{"formula": "ruthenium manganese selenide RuMnSe4", "sg": "Cmmm", "xc": "DFT-LDA", "calculated band gap [eV]": 0.00}